Sc5CBi2Sb in P4/mmm / DFT-r2SCAN / carbon electric field gradient (Vzz): 0.97 ×10²¹ V/m² / asymmetry parameter of the electric field gradient at C: 0.00 / bismuth electric field gradient (Vzz): -6.01 ×10²¹ V/m² / asymmetry parameter of the electric field gradient at Bi: 0.00 / Bi quadrupolar coupling magnitude: 61.3 MHz / highest ν_NQR(Bi): 10.2 MHz
Ti8C3P2N3 in P-3m1 / DFT-r2SCAN / enthalpy of formation: -1.39 eV per atom
CrNi3Rh4 in Pmma / DFT-r2SCAN / magnetic moment: 0.26 μB/atom
Cs2CaAt2Cl2 in I4/mmm / r²SCAN+rVV10 / volume per atom: 40.8 Å³/atom
ZnH4C4O4 in C2/c / DFT-r2SCAN / Pugh's ductility index (B/G): 1.99 / P-wave velocity VP: 3.39 km/s / vt: 1.86 km/s / average speed of sound: 2.07 km/s / characteristic Debye temperature Θ: 283 K / lower limit of lattice thermal conductivity: 0.83 W m-1 K-1
MnSnO4 in I41md / r²SCAN+U / in-plane electron effective mass m*ab: 0.73 m_e / electron effective mass along c: 8.4 m_e
BaCuSi2As3 in Pnma / DFT-r2SCAN / electron effective mass along c: 0.23 m_e / electron effective mass along the b axis: 0.32 m_e / effective electron mass in the a direction: 0.54 m_e
Ca3RuGa3 in C2/m / DFT-r2SCAN / avg. Bader charge (Ca): 1.34 e / avg. Bader charge (Ru): -1.15 e / avg. Bader charge (Ga): -0.96 e
Sc2MgRu in P4/mmm / DFT-r2SCAN / real dielectric function ε1(633 nm): -1.5 / imaginary permittivity ε″ at 633 nm: 19
LiCoTiSe3 in P21/m / DFT-r2SCAN / 3d-projected electron count per Co site in the occupied bands: 7.6 / Co 3d-band center vs. VBM (occupied states): -2.56 eV / 3d-projected electron count per Ti site in the occupied bands: 2.7 / Ti 3d-band center vs. VBM (occupied states): -2.74 eV / 4p-projected electron count per Se site in the occupied bands: 4.8 / Se 4p-band center vs. VBM (occupied states): -3.46 eV
Na2AgMnBr6 in P1 / r²SCAN+U+rVV10 / Drude plasma energy ħΩ_p: 1.28 eV / Fermi velocity vF (rms): 3.25 ×10⁵ m/s / ρλ: 105 ×10⁻¹⁶ Ω m² / plasma frequency along the direction where it is lowest: 1.11 eV / maximum plasma frequency: 1.45 eV / ρλ along the most favorable axis: 83.7 ×10⁻¹⁶ Ω m²
FeTiTe3 in P21/m / r²SCAN+rVV10 / 3d-projected electron count per Fe site in the occupied bands: 6.6 / Fe 3d-band center vs. VBM (occupied states): -3.35 eV / 3d-projected electron count per Ti site in the occupied bands: 2.8 / Ti 3d-band center vs. VBM (occupied states): -2.13 eV / 5s-projected electron count per Te site in the occupied bands: 1.9 / Te 5s-band center vs. VBM (occupied states): -11.31 eV
C19H16N2O2S in P-1 / r²SCAN+rVV10 / C–H nearest-neighbor distance: 1.08 Å / C–O nearest-neighbor distance: 1.20 Å / C–N nearest-neighbor distance: 1.31 Å / smallest carbon–carbon separation d_min: 1.37 Å / C–S nearest-neighbor distance: 1.73 Å
InSiTe in R-3m / r²SCAN+rVV10 / incompressibility: 32 GPa
RhAu5 in Cm / DFT-r2SCAN / calculated bandgap energy: 0.00 eV
CsCeScS5 in Cmcm / r²SCAN+rVV10 / E above hull: 0.0 meV per atom / cohesive energy (E_coh): 4.93 eV per atom / mass per unit volume: 3.85 g cm⁻³